{"formula": "Ca2SnTe3", "sg": "P-3m1", "case": "(11-20) surface, 13.4 Å film", "xc": "HSE06", "surface energy [J/m2]": 0.5}
{"formula": "CdInSbS", "sg": "No. 160", "case": "Ag on the Cd site, 1/7 substitution", "xc": "LDA", "remark": "doubtful: it includes the strain energy of another functional's geometry", "substitution energy [eV]": 0.8}
{"formula": "InGa₄Sb₅ (indium gallium antimonide)", "sg": "No. 44", "case": "(100) surface plane, 4.4 Å thick film", "xc": "HLE16", "electron affinity [eV]": 4.5}
{"formula": "CsKPt₂O₄ (cesium potassium platinum oxide)", "sg": "No. 38", "xc": "r2SCAN", "formation energy [eV/atom]": -1.0}
{"formula": "SbPS₄", "sg": "No. 20", "case": "(110) surface plane, 5.4 Å thick film", "xc": "r2SCAN", "electron affinity [eV]": 3.6}
{"formula": "Fe2PtAu", "sg": "P4/mmm", "case": "(110) surface, 5.7 Å film", "xc": "PBEsol", "calculated band gap [eV]": 0.0}
{"formula": "K₃ScCl₆ (potassium scandium chloride)", "sg": "No. 148", "case": "Pb on the Sc site, 1/4 substitution", "xc": "r2SCAN", "substitution energy [eV]": 6.2}
{"formula": "YAuCuIn", "sg": "F-43m", "case": "(110) surface, 7.1 Å film", "xc": "PBEsol", "work function [eV]": 3.8}
{"formula": "InSbSe₃", "sg": "No. 156", "xc": "PET-MAD-S 1.6+D3(BJ) (machine-learned potential)", "volume [Å³/atom]": 26}
{"formula": "TiC₂O₆", "sg": "No. 14", "case": "B on the C site, B doping level: 25%", "xc": "evGW0@r2SCAN", "remark": "doubtful", "calculated widest gap near the Fermi level [eV]": 3.144}
{"formula": "Cs₂AlGaH₄ (cesium aluminum gallium hydride)", "sg": "No. 6", "xc": "r2SCAN", "density [g/cm³]": 3.291, "mean distance from Al to its 2 nearest neighbours [Å]": 1.668}
{"formula": "Au₅SiSb", "sg": "No. 123", "xc": "PBEsol", "remark": "doubtful", "density of states within about 0.4 eV of the Fermi level [states/eV per atom]": 0.275}
{"formula": "GaAlBN₃", "sg": "No. 36", "case": "neutral B self-interstitial, 24-atom host supercell, chemical potentials taken from the elemental phases", "xc": "HSE06", "remark": "doubtful: it includes the strain energy of another functional's geometry", "formation energy [eV]": 4.7}
{"formula": "chalcopyrite CuAlSe2", "sg": "I-42d", "case": "Tl substituting for Al, 1 in 10", "xc": "r2SCAN", "lattice constant a [Å]": 5.620, "lattice constant c [Å]": 11.14, "mean distance from the doped site to its 4 nearest neighbours [Å]": 2.667, "change in volume per atom [%]": 1.806}
{"formula": "InGa₅As₅Sb", "sg": "No. 6", "case": "neutral interstitial Cu atom, 24-atom host supercell, chemical potentials taken from the elemental phases", "xc": "SevenNet-l3i5+D3(BJ) (machine-learned potential)", "formation energy [eV]": 1.1}
{"formula": "W-Mo-Ni compound W₃Mo₂Ni", "sg": "No. 38", "case": "(010) surface plane, 8.1 Å thick film", "xc": "r2SCAN", "mean distance to the nearest neighbour [Å]": 2.525, "distance between the film's outermost nuclei [Å]": 6.244, "shortest distance between two atoms [Å]": 2.413}
{"formula": "GeGaF5", "sg": "C2/c", "xc": "SevenNet-0 (machine-learned potential)", "remark": "doubtful: it relaxed to a cell whose proportions differ from the given one's by over 8%", "volume [Å³/atom]": 15}
{"formula": "La₂Cu₂O₅ (lanthanum copper oxide)", "sg": "No. 12", "case": "(100) surface plane, 18.3 Å thick film", "xc": "r2SCAN", "density of states within about 0.2 eV of the Fermi level [states/eV per atom]": 0.264}
{"formula": "L21 ZrCo₂Al", "xc": "r2SCAN+rVV10", "density of states within about 0.4 eV of the Fermi level [states/eV per atom]": 0.416, "spin polarisation near the Fermi level [%]": 62.93, "largest spin moment on one atom [μB]": 0.791}
{"formula": "Co7Al12", "sg": "P-1", "case": "Ga substituting for Al (site 4 of 6), 1 in 24", "xc": "r2SCAN", "density of states within about 0.4 eV of the Fermi level [states/eV per atom]": 0.549}
{"formula": "La₂NTe", "sg": "No. 129", "case": "(100) surface plane, 9.4 Å thick film", "xc": "PBEsol", "work function [eV]": 2.3}
{"formula": "Heusler TaNi₂Ga", "case": "(110) surface plane, 10.4 Å thick film", "xc": "LDA", "remark": "doubtful: it includes the strain energy of another functional's geometry", "surface energy [J/m2]": 2.3}
{"formula": "Mo₄S₂Te₅Se", "sg": "No. 6", "xc": "r2SCAN+rVV10", "formation energy [eV/atom]": -0.5}
{"formula": "Na-Li-Ca-Bi compound Na₂Li₂CaBi₂", "sg": "No. 166", "case": "Sn on the Bi site, 1/8 substitution", "xc": "r2SCAN+SOC", "calculated widest gap near the Fermi level [eV]": 0.428, "calculated gap between filled and empty levels [eV]": 0.000}